Computed values

melt-quenched amorphous InGaZnO4 (quench rate 3 K/ps), nearest metal to an H on metal at an O vacancy holding one H (charge -1; with two electrons trapped on metals) by LAK ΔSCF on r²SCAN geometries (remark: not checked against measurements; a learned potential made the glass; without the cell's charged background, about 0.2 eV higher per unit of positive charge; some sites may ionize in a larger cell; most sites are probably less stable than at charge +1) → In 3d ⟨ΔEb⟩ over 6 In sites (zero at the mean In binding energy of the film without defects) -0.10 eV, lowest In 3d chemical shift from the mean indium binding energy in the defect-free film (6 sites where the atom is indium) -0.57 eV, In 3d core-level binding energy shift relative to the In average in the defect-free film (maximum over 6 sites where the atom is In) 0.24 eV
amorphous In2O3, In atom (neighbours O at 2.13, 2.16, 2.16, 2.21 and 2.22 Å; H at 1.89 Å; nearest metal In at 3.01 Å; 1.89 Å from the defect) at two interstitial H from a split H2 (charge 0; as one H on metal and a hydroxyl; the metals nearest to either H are In at 1.9 Å, In at 2.1 Å, In at 2.6 Å, In at 2.6 Å and In at 3.1 Å) by LAK ΔSCF on r²SCAN geometries (remark: not checked against measurements; a learned potential made the glass; includes a lasting rearrangement of the glass) → In 3d binding energy relative to the average for indium in the defect-free film -0.30 eV